Computed values

The reaction Ni(CO)4 → Ni(CO)3* + CO (neutral ligand's displacement) on hydroxylated monoclinic HfO2(-111), with 2.3 terminal OH and 2.3 bridging OH per nm² (1.31 nm² cell) was studied in r2SCAN+rVV10, where its zero-point correction to the activation barrier (from the adsorbed state) equals -0.06 eV, its zero-point correction to the transition-state energy (relative to the separated reactants) equals -0.03 eV, its zero-point correction to the adsorption energy before reaction equals 0.03 eV and its zero-point correction to the reaction energy (from the separated reactants to the separated products) equals -0.06 eV. Within r2SCAN+rVV10, the ligand transfer F* + SiCl4 → Cl* + SiFCl3, which hands Cl to a top Zr atom (originally bonded to 6 F; already with 1 Cl in place of as many F) on ZrF₄(100) in the β phase (1.54 nm² cell) is found to have a zero-point correction to the activation barrier (from the adsorbed state) of 0.00 eV, a zero-point correction to the transition-state energy (relative to the separated reactants) of 0.02 eV, a zero-point correction to the adsorption energy before reaction of 0.02 eV and a zero-point correction to the reaction energy (from the separated reactants to the separated products) of 0.02 eV. The reaction O-AlEt2* + O3 → O-AlEt(CH2CH2-OOOH)* (oxidant's insertion; following O-H* + AlEt3 → O-AlEt2* + C2H6; the grafted Al is bonded to one O and one OH of the surface) on SiO₂(101) surface (α-cristobalite) bearing 4.9 OH/nm² as single silanols (1.63 nm² cell) was studied in r2SCAN+rVV10 (remark: a structure isn't fully relaxed; an electron probably moves on adsorption; its electronic state is in doubt; the surface has already gained unpaired spins), where its zero-point correction to the activation barrier (from the adsorbed state) equals -0.09 eV and its zero-point correction to the adsorption energy before reaction equals -0.02 eV. The reaction O-H* + TiCl4 → O-TiCl3* + HCl (first ligand exchange) on hydroxylated MgO(111), 13.1 bridging OH/nm² (0.91 nm² cell) was studied in r2SCAN+rVV10 (remark: the saddle may be that of another motion), where its zero-point correction to the activation barrier (from an intermediate) equals 0.01 eV and its zero-point correction to the transition-state energy (relative to the separated reactants) equals 0.00 eV.